At the optB88-vdW level, Pd2Mo (No. 139) (on the lattice of TaPd2) shows a near-Fermi-level density of states (DOS, window half-width ≈ 0.2 eV) of 1.001 states/eV per atom and an average band velocity magnitude at E_F of 1.948 10⁵ m/s.